Computed values

Calculations on tantalum on the zinc site (Ta_Zn) in wurtzite ZnSe (space group P63mc, hexagonal) (4.17% Ta substitution) with vdW-DF2 (remark: doubtful: the moment doesn't fit the electron count, so bands are partly filled on this k-mesh) yield a total spin magnetic moment of the cell of 2 Bohr magnetons and a maximum spin magnetic moment on a single atom of 1.159 Bohr magnetons.
Calculations on germanium on the thallium site (Ge_Tl) in Tl2MoNaF6 (space group Fm-3m, cubic) (substituted fraction x = 1/8) with r2SCAN (remark: doubtful: the moment doesn't fit the electron count, so bands are partly filled on this k-mesh) yield a total spin magnetic moment of the cell of 12.11 Bohr magnetons and a maximum spin magnetic moment on a single atom of 2.556 Bohr magnetons.